Computed values

* Cs2K2RuO4 (space group C2/m): DFT-r2SCAN rms displacement along one axis at 298 K (Cs) 0.129 Å, rms displacement along one axis at 298 K (K) 0.140 Å, rms displacement along one axis at 298 K (Ru) 0.100 Å, rms displacement along one axis at 298 K (O) 0.135 Å
* Mg5Ni3O8 (space group R-3m): r²SCAN+U rms displacement along one axis at 298 K (Mg) 0.063 Å, rms displacement along one axis at 298 K (Ni) 0.059 Å, rms displacement along one axis at 298 K (O) 0.064 Å
* BaLaCuS3 (space group Pnma): DFT-r2SCAN rms displacement along one axis at 298 K (Ba) 0.093 Å, rms displacement along one axis at 298 K (La) 0.087 Å, rms displacement along one axis at 298 K (Cu) 0.118 Å, rms displacement along one axis at 298 K (S) 0.092 Å
* CrAu4 (space group #87): DFT-r2SCAN rms displacement along one axis at 298 K (Cr) 0.092 Å, rms displacement along one axis at 298 K (Au) 0.092 Å
* Hf7ZrO16 (space group #1): DFT-r2SCAN rms displacement along one axis at 298 K (Hf) 0.053 Å, rms displacement along one axis at 298 K (Zr) 0.054 Å, rms displacement along one axis at 298 K (O) 0.068 Å
* Ca3Fe2Si3O12 garnet: r²SCAN+U rms displacement along one axis at 298 K (Ca) 0.073 Å, rms displacement along one axis at 298 K (Fe) 0.062 Å, rms displacement along one axis at 298 K (Si) 0.056 Å, rms displacement along one axis at 298 K (O) 0.070 Å